Computed values

## (001)-oriented AgAl3 surface [C2/m], 4.8 Å film
PBEsol results
mean distance to the nearest neighbour: 2.618 Å
distance between the film's outermost nuclei: 2.569 Å
shortest distance between two atoms: 2.580 Å

## (11-20)-oriented CuPt-ordered InGaSb2 surface, 4.5 Å film
PBEsol results
mean distance to the nearest neighbour: 2.658 Å
distance between the film's outermost nuclei: 3.042 Å
shortest distance between two atoms: 2.605 Å

## (001)-oriented rock salt VC surface, 8.2 Å film
PBEsol results
mean distance to the nearest neighbour: 1.985 Å
distance between the film's outermost nuclei: 6.284 Å
shortest distance between two atoms: 1.912 Å

## Hf3Sb [P63/mmc], (0001) surface, 10.3 Å film
PBE results
mean distance to the nearest neighbour: 3.025 Å
distance between the film's outermost nuclei: 8.214 Å
shortest distance between two atoms: 2.991 Å

## (110)-oriented fcc Co surface, 5.0 Å film
PBE results
mean distance to the nearest neighbour: 2.397 Å
distance between the film's outermost nuclei: 3.457 Å
shortest distance between two atoms: 2.397 Å

## (100)-oriented HfGeO4 surface [Cmmm], 9.8 Å film
PBEsol results
mean distance to the nearest neighbour: 1.903 Å
distance between the film's outermost nuclei: 9.107 Å
shortest distance between two atoms: 1.800 Å

## (111)-oriented Pd surface [Fm-3m], 8.9 Å film
PBEsol results
mean distance to the nearest neighbour: 2.734 Å
distance between the film's outermost nuclei: 6.698 Å
shortest distance between two atoms: 2.728 Å

## (001)-oriented Ni3In2Bi2 surface [C2/m], 10.2 Å film
r2SCAN results
mean distance to the nearest neighbour: 2.575 Å
distance between the film's outermost nuclei: 8.836 Å
shortest distance between two atoms: 2.465 Å

## (10-10)-oriented NaSrP surface [P-62m], 6.7 Å film
PBE results
mean distance to the nearest neighbour: 2.898 Å
distance between the film's outermost nuclei: 5.428 Å
shortest distance between two atoms: 2.847 Å

## (010)-oriented HfTiGe2 surface [Amm2], 3.8 Å film
PBEsol results
mean distance to the nearest neighbour: 2.664 Å
distance between the film's outermost nuclei: 2.251 Å
shortest distance between two atoms: 2.623 Å

## (001)-oriented Hf3Zr2 surface [C2/m], 7.2 Å film
PBE results
mean distance to the nearest neighbour: 3.037 Å
distance between the film's outermost nuclei: 5.887 Å
shortest distance between two atoms: 2.969 Å

## RuNiAl2, (110)-oriented film, about 10 Å thick, with Ge for the outermost Al
PBEsol results
mean distance to the nearest neighbour: 2.500 Å
height between the outermost atoms: 8.480 Å
distance from a replaced site to the nearest atom of the rest of the film: 2.517 Å

## Re3Ni, (0001)-oriented film, about 9 Å thick, with Pd for the outermost Ni
PBE results
mean distance to the nearest neighbour: 2.603 Å
height between the outermost atoms: 6.866 Å
distance from a replaced site to the nearest atom of the rest of the film: 2.713 Å

## Sc2GaAlN4 [P4/mmm], (110) surface, 4.3 Å film
PBEsol results
mean distance to the nearest neighbour: 2.045 Å
distance between the film's outermost nuclei: 2.226 Å
shortest distance between two atoms: 1.942 Å

## (111)-oriented Li2O surface [Fm-3m], 10.6 Å film
PBEsol results
mean distance to the nearest neighbour: 1.978 Å
distance between the film's outermost nuclei: 9.187 Å
shortest distance between two atoms: 1.969 Å

## SnPtS4 [C2/m], sheet, 2 layers
PBE+D3(BJ) results
mean distance to the nearest neighbour: 2.429 Å
height between the outermost atoms: 8.271 Å
mean spacing of the layers: 5.445 Å

## (001)-oriented ScHf4N5 surface [I4/m], 6.8 Å film
PBE results
mean distance to the nearest neighbour: 2.203 Å
distance between the film's outermost nuclei: 4.683 Å
shortest distance between two atoms: 2.135 Å

## (100)-oriented D022 NbAl3 surface, 3.8 Å film
PBEsol results
mean distance to the nearest neighbour: 2.639 Å
distance between the film's outermost nuclei: 1.861 Å
shortest distance between two atoms: 2.609 Å

## (110)-oriented Au surface [Fm-3m], 13.0 Å film
PBEsol results
mean distance to the nearest neighbour: 2.840 Å
distance between the film's outermost nuclei: 11.39 Å
shortest distance between two atoms: 2.819 Å

## PtCu5 [Cmmm], (010) surface, 10.8 Å film
r2SCAN results
mean distance to the nearest neighbour: 2.541 Å
distance between the film's outermost nuclei: 8.956 Å
shortest distance between two atoms: 2.509 Å

## CoTe2 [Pnnm], (010) surface, 9.3 Å film
PBEsol results
mean distance to the nearest neighbour: 2.471 Å
distance between the film's outermost nuclei: 8.074 Å
shortest distance between two atoms: 2.410 Å

## (110)-oriented β-cristobalite SiO2 surface [I-42d], 10.6 Å film
r2SCAN results
mean distance to the nearest neighbour: 1.587 Å
distance between the film's outermost nuclei: 9.848 Å
shortest distance between two atoms: 1.513 Å

## HfO2 [P42/nmc], (100) surface, 3.6 Å film
PBEsol results
mean distance to the nearest neighbour: 1.981 Å
distance between the film's outermost nuclei: 1.883 Å
shortest distance between two atoms: 1.981 Å

## (010)-oriented TiAl2 surface [Cmmm], 6.1 Å film
PBE results
mean distance to the nearest neighbour: 2.741 Å
distance between the film's outermost nuclei: 4.227 Å
shortest distance between two atoms: 2.695 Å

## (001)-oriented TaSi2 surface [Fddd], 10.8 Å film
PBE results
mean distance to the nearest neighbour: 2.575 Å
distance between the film's outermost nuclei: 8.967 Å
shortest distance between two atoms: 2.531 Å

## (11-20)-oriented BaHfO2 surface [R3m], 7.3 Å film
PBEsol results
mean distance to the nearest neighbour: 2.110 Å
distance between the film's outermost nuclei: 6.388 Å
shortest distance between two atoms: 1.910 Å

## MoAs, (001)-oriented film, about 10 Å thick, with Nb for the outermost Mo
PBE results
mean distance to the nearest neighbour: 2.522 Å
height between the outermost atoms: 8.379 Å
distance from a replaced site to the nearest atom of the rest of the film: 2.476 Å

## TaNbC2 [P4/mmm], (110) surface, 4.4 Å film
PBEsol results
mean distance to the nearest neighbour: 2.131 Å
distance between the film's outermost nuclei: 2.268 Å
shortest distance between two atoms: 2.114 Å

## (010)-oriented Cd4SeTe3 surface [Cm], 11.5 Å film
PBE results
mean distance to the nearest neighbour: 2.749 Å
distance between the film's outermost nuclei: 9.776 Å
shortest distance between two atoms: 2.608 Å

## (100)-oriented Sc4AlN5 surface [C2/m], 4.5 Å film
PBEsol results
mean distance to the nearest neighbour: 1.958 Å
distance between the film's outermost nuclei: 2.982 Å
shortest distance between two atoms: 1.884 Å

## Ni2MnGa, (100) film, about 8 Å thick ({110} on the underlying tetragonal axes), with Re for the outermost Mn
PBEsol results
mean distance to the nearest neighbour: 2.465 Å
height between the outermost atoms: 5.899 Å
distance from a replaced site to the nearest atom of the rest of the film: 2.478 Å

## (110)-oriented tetragonal CrB surface [I4_1/amd], 6.1 Å film
PBEsol results
remark: doubtful
mean distance to the nearest neighbour: 1.900 Å
distance between the film's outermost nuclei: 5.099 Å
shortest distance between two atoms: 1.719 Å